DFT results

tetragonal Ti4CuGa3 (space group P4/mmm, no. 123) by r²SCAN => normalized volume derivative of the magnetic moment, (V/M)(dM/dV) 1.30, bulk modulus 128 GPa
orthorhombic MnRuSi (space group Pnma, no. 62) by r²SCAN => normalized volume derivative of the magnetic moment, (V/M)(dM/dV) 0.71, bulk modulus 149 GPa